First-principles data

Compound, Space group, Theory, Remark, Formation enthalpy [eV per atom]
ordered Ba0.5Sr0.25Ca0.25Te, P2/m, r2SCAN+rVV10, doubtful: it includes the strain energy of another functional's geometry, -2.03
TiPt8, I4/mmm, SevenNet-0 (machine-learned potential), -, -0.43
ordered In0.25Al0.75P0.5Sb0.5, Cmm2, LDA, doubtful: it includes the strain energy of another functional's geometry, -0.28
In6GaBi2, C2/m, HSE06, doubtful: it includes the strain energy of another functional's geometry, 0.04